Simulation summary

Q: What does r2SCAN with half a core hole give for an O atom (neighbours Ga at 1.83 Å (which has 4 O), Zn at 2.03 Å (4 O), In at 2.10 Å (5 O)) in amorphous InGaZnO$_{4}$ with a low mass density of 5.24 g cm⁻³ (defect-free, quenched sample 1, 1 eV broadening, energy scale calibrated to ZnO's measured peak) (remark: not checked against measurements; a learned potential made the glass)?
A: The peak cross-section of the O K-edge absorption (1st of 4 peaks) is 1.01 Mb, the peak cross-section of the O K-edge absorption (2nd of 4 peaks) is 0.99 Mb, the peak cross-section of the O K-edge absorption (3rd of 4 peaks) is 0.85 Mb and the peak cross-section of the O K-edge absorption (4th of 4 peaks) is 0.53 Mb.